gaseous Al(SH), name: (sulfanyl)aluminium by ωB97M-V//ωB97X-D3(BJ) (remark: not checked against measurements; more diffuse functions might bind the anion more) → adiabatic electron affinity (EA_a) 0.16 eV, anion vertical electron detachment energy (VEDE) 0.20 eV
a-InGaZnO<sub>4</sub> (cooling rate 3 K/ps), O atom (bonded to 2 Ga and 1 Zn at 1.82 to 1.95 Å), no defects, quench #5 by LAK on r2SCAN geometries (remark: such values missed their lab check; a learned potential made the glass) → ¹⁷O C_Q 4.64 MHz
W native oxide, modeled as a-WO<sub>3</sub> with 4.1 OH/nm², reaction [C4H12NSi]H* + MoCl5 → [C4H12NSi]MoCl4* + HCl at a full inhibitor layer of bis(dimethylamino)dimethylsilane (bound by SiMe2(NMe2)2 + 2 H* → SiC4H13N* + C2H7N; 2.0 per nm²), surface cell area 1.46 nm², p = 10 Pa by transition-state theory on rev-vdW-DF2//r2SCAN+rVV10 (remark: not checked against measurements; one patch of a glass that a learned potential made; other bonds change too; the reference layer relaxed to a lower form; with estimated vibrations) → Arrhenius activation energy at 400 °C, relative to the adsorbed state 0.21 eV, log10 of the rate constant from the adsorbed state in s⁻¹ at 400 °C 11.1, log10 of the probability of reaction per gas-surface collision at 400 °C -2.0
gallium monoarsenide, I substitutional on As, net charge +2 per defect, number density 1 x 10^20/cm^3, scattering by free charge carriers excluded by PBEsol (partly with r2SCAN force constants) + T-matrix and Boltzmann transport (remark: the same calculation in r2SCAN missed its lab check on dopants that give free carriers; the defect's scattering is probably a little low) → lattice contribution to thermal conductivity at room temperature including boundary scattering with L<sub>b</sub> = 20 nm 4.75 W/mK, lattice contribution to thermal conductivity at room temperature including boundary scattering with L<sub>b</sub> = 100 nm 8.42 W/mK, lattice contribution to thermal conductivity at room temperature including boundary scattering with L<sub>b</sub> = 1000 nm 13.7 W/mK
alpha-cristobalite SiO<sub>2</sub> (101) surface, single silanol coverage 4.9 /nm², reaction O-SiMe3* + MgCp2 → O-Mg(C5H5)* + Si(C5H5)Me3 (inhibitor's displacement; following O-H* + SiMe3(NMe2) → O-SiMe3* + HNMe2; the grafted Si is bonded to one O of the surface), slab model with a 1.63 nm² lateral cell by HSE06-D3(BJ)//r2SCAN+rVV10 (remark: not checked against measurements) → energy barrier measured from the adsorbed state 2.46 eV, ΔE‡ measured from the infinitely separated reactants 1.55 eV, reverse activation energy from the adsorbed products 1.88 eV, ΔE‡_overall, largest rise from any state to a subsequent one, desorption step included 2.46 eV
gas-phase dissociative electron attachment e⁻ + InMe2(CH2SiMe3) → InMe(CH2SiMe3)⁻ + CH3 by ωB97M-V//ωB97X-D3(BJ) (remark: not checked against measurements) → thermochemical threshold at 0 K 1.28 eV
In-Zn-O in the amorphous phase (In:Zn at. ratio 1:2), O atom (bonded to 1 In and 3 Zn; 3.25 Å from the defect) at an O vacancy holding two H (charge +2; as one H on metal and a hydroxyl; the missing O was bonded to 2 In and 2 Zn; nearest metals Zn at 2.0 Å, In at 2.1 Å, In at 2.6 Å, Zn at 3.0 Å and Zn at 3.0 Å) by HSE06 on r2SCAN geometries (remark: such values missed their lab check; a learned potential made the glass; the sign means little, as η is near 1) → ¹⁷O C_Q -2.15 MHz
polar orthorhombic (Pca21) Hf0.5Zr0.5O2 with Gd on 6.25% of the cation sites and compensating vacancies on 1.56% of the O sites, (111) film at -2% biaxial strain, one quasi-random Hf15Zr15Gd2O63 cell by r2SCAN+rVV10 → ECN of O 3.4, mean bond length of oxygen atoms 2.127 angstrom
Si<sub>0.5</sub>Ge<sub>0.5</sub>(100)-(2×1) surface, each dimer atom capped by one H, etch step Cl2(g) → Cl (on a further Ge) + Cl (on a further Si), with the surface's Ge-Si parted (the first reaction of Cl2 near the Ge-Si dimer bond of (*Si)2(*SiH)GeH), 1.22 nm² cell, Ge site starting with one 1.54 Å bond to H and 2.40, 2.41 and 2.44 Å bonds to Si by r2SCAN+rVV10 (remark: one random arrangement of the alloy) → zero-point energy correction to the activation barrier, relative to the adsorbed state 0.00 eV, difference in zero-point vibrational energy between the transition state and the separated reactants 0.01 eV, zero-point correction to the adsorption energy before reaction 0.02 eV, ΔZPE of reaction (separated reactants → product) 0.03 eV
surface reaction CHCHC(O)CHC(ads) + O(ads) → CCHC(O)CHC(ads) + OH(ads) on Ru(0001) by r2SCAN+rVV10//rev-vdW-DF2 (remark: the same calculation in rev-vdW-DF2 missed its lab check) → activation energy E<sub>a</sub> (reference: reactants adsorbed separately) 1.62 eV
C (Fd-3m), Mg on C's site, charge 0, spin 1, about C3v symmetry, nucleus: C with 4 C at 1.53 to 1.54 Å, 3.7 Å from the atom with the most spin, mean of 6 alike by PBEsol on HSE06 geometries (remark: not a gapped ground state in this method) → A<sub>iso</sub>(¹³C) 2.34 MHz, axial component b of the carbon-13 hyperfine tensor (A∥ = a + 2b) 0.70 MHz, local spin population from Voronoi analysis 0.009 electrons
gas-phase dissociative ionization e⁻ + MoCl2(NMe2) → MoCl(NMe2) + Cl⁺ + 2 e⁻ by B2GP-PLYP-D3(BJ)//ωB97X-D3(BJ) (remark: not checked against measurements) → thermochemical threshold at 0 K 17.25 eV
monoclinic hafnium(IV) oxide (P2<sub>1</sub>/c), B interstitial, μ<sub>tot</sub>(q = +3) = 0 μB, μ<sub>tot</sub>(q = +2) = 1 μB, q = +3 in a metastable atomic configuration by r2SCAN + one-dimensional multiphonon theory with HSE06 coupling (remark: one charge is never the lowest (negative U); the carrier changes its orbital on the way; from an extrapolated curve; near or past the s-wave limit, so it only shows fast capture; such values missed their lab check badly, and real capture can be far faster) → electron capture cross section by direct multiphonon emission at room temperature for the defect in charge state +3 4.6e-13 cm²
Ge-Ge bond cleavage in GeH<sub>2</sub>(GeH<sub>3</sub>)-GeH<sub>3</sub> (a cluster model of germanium) by HF<sub>2</sub>⁻ in aqueous solution, reactants plus 3 explicit H2O, etchant conc. 1 M, direct non-adduct route by PBE0-D3(BJ)/SMD//B3LYP-D4 (remark: this method missed its lab check; the change with temperature is unreliable; a lower path may exist; ωB97M-V's barriers for Ge and SiGe are far above those from measured etch rates) → log10 of the Eyring rate constant per bond (s⁻¹) at 80 °C and 1 M etchant -10.8
α-Al2O3 (R-3c), Ru on Al's site, net spin 0 μB at charge -1 and 1 μB at charge -2 by HSE06 hybrid DFT (remark: one charge is never the lowest (negative U)) → E(2−/−) - E<sub>VBM</sub> 7.83 eV, E<sub>CBM</sub> - E(2−/−) 0.29 eV
O-deficient site (V_O) with 2 H added, close to the a-Al<sub>2</sub>O<sub>3</sub>/a-InGa<sub>3</sub>Zn<sub>2</sub>O<sub>8</sub> interface, 5.2 Å deep in a-Al<sub>2</sub>O<sub>3</sub>, measured from interface 1 by HSE06 hybrid DFT (remark: one site in one model) → integrated spin density in charge state +2 0.00 μ_B
Cl occupying an Al site at the coincidence-site-lattice Σ9 (221)[1-10] symmetric tilt boundary in CsCl-type RuAl, 1 solute atom per 0.80 nm² by r2SCAN meta-GGA (remark: not checked against measurements) → minimum segregation energy over all sites, relative to a substitutional site in bulk RuAl (negative if bound) -1.19 eV
HfReSi (P-62m), r2SCAN structure by DFT (PBEsol) → specific Sharvin conductance, (0001) plane 0.291 ×10¹⁵ S/m², specific Sharvin conductance, (10-10) plane 0.136 ×10¹⁵ S/m², specific Sharvin conductance, (11-20) plane 0.142 ×10¹⁵ S/m², specific Sharvin conductance, (10-11) plane 0.270 ×10¹⁵ S/m²
gaseous InMe(hfac), name: (hexafluoroacetylacetonato)(methyl)indium by ωB97M-V without VV10//ωB97X-D3(BJ) → electric dipole moment 1.83 D
4-atom Ti cluster on the bare TiC(100) surface, lowest in energy among the flat-lying isomers by r2SCAN+rVV10 → min. d(Ti–Ti), intracluster 2.62 angstrom, shortest interatomic distance to C in the surface 2.06 angstrom, sum of the Bader charges of the cluster atoms 3.09 e, cluster net spin magnetic moment from Hirshfeld analysis 1.7 μ_B, E<sub>adh</sub> (vs. isolated cluster at its as-adsorbed geometry, positive if bound) 11.06 eV
Rh thermal ALD on the Rh(111) surface with Rh(acac)3 as the precursor and HCHO as the co-reactant, doses: 10 Pa for 2 s then 100 Pa for 10 s, with 5 s purges, acac: acetylacetonate by a mean-field microkinetic model on optB88-vdW//rev-vdW-DF2 (worse than guessing on published processes) (remark: this model missed its lab check; the model has no sink for the precursor's carbon, so any that stays limits growth; no growth of Rh, with solid C favoured; that may be false, as this functional puts deposition too far uphill; not yet steady) → net growth per cycle (GPC) of Rh at 100 °C 0.00 atoms/nm²
bixbyite diindium trioxide, C substitutional on In, In site of point symmetry C2, +1 charge state, C displaced on relaxation to an interstitial-like position next to the vacated site by r2SCAN meta-GGA → distance of the carbon atom from its nominal lattice position 1.12 angstrom
zircon-type ZrSiO<sub>4</sub>, H substitutional on O by DD-RSH-CAM (remark: the carriers may be the host's own; this method missed its lab check) → E(0/+) - E<sub>VBM</sub> 6.45 eV, donor ionization energy (0/+) 1.53 eV
CH<sub>3</sub>CH(CH<sub>3</sub>)O ligand loss from Al(CH<sub>3</sub>CH(CH<sub>3</sub>)O)(CH<sub>3</sub>)* to give Al(CH<sub>3</sub>)* and CH<sub>3</sub>CH(CH<sub>3</sub>)O* on aluminum-terminated γ-TiAl(110) by harmonic transition-state theory on RPBE//rev-vdW-DF2 → log10 of the forward rate constant in s⁻¹ at 200 °C 5.2, log10 of the forward rate constant in s⁻¹ at 300 °C 6.4, log10 of the forward rate constant in s⁻¹ at 400 °C 7.3, log10 of the reverse rate constant in s⁻¹ at 300 °C, per site at unit coverages 7.7
cubic nickel disilicide (Fm-3m) by PBEsol on rescaled r2SCAN geometries (remark: not checked against measurements) → bulk Sharvin conductance per unit area in the [001] direction at room temperature 0.552 ×10¹⁵ S/m²
third transition state in the aqueous cleavage of the Si-N bond of Si(OSiH3)3-NHSiH3 (a cluster model of silicon oxynitride) by OH⁻, 3 further explicit waters, etchant at 1 mol/L, associative path; at this point: Si-N breaks and H transfer by B3LYP-D4/C-PCM → length of the Si–N bond to the leaving group 2.108 angstrom, magnitude of the imaginary frequency ν‡ 548 cm-1
bare Mo(110), reaction MoO2(acac)2 → C10H13MoO6* + H* (by C-H scission; MoO2(acac)2 = bis(acetylacetonato)dioxomolybdenum) at a full inhibitor layer of aniline (bound by aniline → C6H6N* + ½ H2; 2.6 per nm²), less one molecule per cell,, 1.54 nm² cell, gas at 10 Pa by transition-state theory on rev-vdW-DF2//r2SCAN+rVV10 (remark: not checked against measurements; its electronic state is in doubt; with estimated vibrations) → Arrhenius activation energy at 250 °C, relative to the adsorbed state 1.05 eV, log10 of the rate constant from the adsorbed state in s⁻¹ at 250 °C 2.9, decadic logarithm of the reverse reaction rate constant, k in s⁻¹, at 250 °C 5.9, log10 of the probability of reaction per gas-surface collision at 250 °C 0.0
4H-SiC(0001), with one H on each top Si atom, after adsorbing 3.1 HF per nm², periodic surface cell, 0.98 nm² in area by r2SCAN+rVV10 (remark: a rebuilt layer, which a real surface needn't reach; on the hexagonally stacked one of this polytype's two terraces) → mean Bader charge on the unmodified surface, lifted C bonded to 2 added H -2.89 e, mean Bader charge after the modification, lifted surface C bonded to 2 H of the added atoms -0.75 e, average pre-modification C–Si bond distance over the unbroken backbonds of lifted surface C coordinated to 2 added H 1.879 angstrom, average length of the intact C–Si back bonds after surface modification (lifted surface C bonded to 2 added H) 1.871 angstrom
Ga-substituted polar orthorhombic Hf<sub>0.5</sub>Zr<sub>0.5</sub>O<sub>2</sub> with Ga on 12.5% of cation sites and 3.12% of the O sites vacant to compensate it, (111) film, +2% epitaxial strain, one Hf<sub>14</sub>Zr<sub>14</sub>Ga<sub>4</sub>O<sub>62</sub> SQS supercell by r2SCAN+rVV10 (remark: not checked against measurements; the polar phase is strongly distorted) → lattice parameter a 5.279 angstrom, unit-cell dimension along the b axis 5.035 angstrom, c-axis lattice parameter 5.119 angstrom
bare Ta(110), ordered monolayer of the thiol C8H18S (R-SH → RS* + ½ H2, R = octyl), 5.21 molecules per nm², 2 per cell by optB88-vdW on rev-vdW-DF2 geometries (remark: not checked against measurements; noisy by about 0.05 eV) → φ (uncoated substrate) 4.99 eV
Ta-terminated rock-salt TaN(111) / Si-terminated fluorite CoSi2(111) junction, bottom-to-top order, 13:9 surface-cell match, maximum strain 0.3%, 14° twist between close-packed rows of successive crystals by r2SCAN meta-GGA (remark: an idealized interface) → sum of net atomic Bader charges in the bottom TaN per unit area 5.0 e/nm², net Bader charge per unit area of the upper CoSi<sub>2</sub> -5.0 e/nm²
the reaction HCN* → CN* + H* on Si-terminated TaSi2(10-12) by optB88-vdW//rev-vdW-DF2 (remark: the same calculation in rev-vdW-DF2 missed its lab check; the surface itself rearranges) → forward activation barrier from the adsorbed reactant 1.10 eV, apparent activation barrier, referenced to the gas-phase reactant -0.93 eV